Computed values

ordered LiTa0.5Nb0.5O3 (C2)
functional: LDA
remark: without LO-TO splitting
highest zone-center phonon: 775 cm⁻¹

ordered Mg0.125Zn0.875O (Pm), ε_[010] = -0.8%, uniaxial
functional: PET-OMat-S (machine-learned potential)
volume: 12.4 Å³ per atom